NbMn2Ga (Fm-3m), on the lattice of MoMn2Ga | AM05 | net moment: 0.49 μB per atom
gamma-Ni2SiO4, ε = -1.5% along [111], all other strain components zero | DFT (r2SCAN) | net moment: 0.57 μB per atom
trigonal CuAl2GeO6 (P-3m1) | PBEsol+SOC | net moment: 0.11 μB per atom
tetragonal Fe4Al3Ge (P4/mmm) | optB86b-vdW (remark: doubtful: the run may have ended in a false, metastable or unconverged electronic or spin state) | net moment: 0.00 μB per atom
tetragonal Cr7Sn (I4/mmm) | SOGGA (remark: doubtful) | net moment: 0.23 μB per atom
orthorhombic Co2Ag3Cu3 (Amm2), +3% shear, axes [010] and [001] | hybrid DFT (HSE06) | net moment: 0.53 μB per atom
orthorhombic Fe4Co2PtNi3 (Amm2), pressure: 6 GPa | DFT (r2SCAN) | net moment: 1.74 μB per atom
monoclinic ordered Ba0.5Ca0.5Mn2P2 (Pm) | DFT (r2SCAN) | net moment: 1.58 μB per atom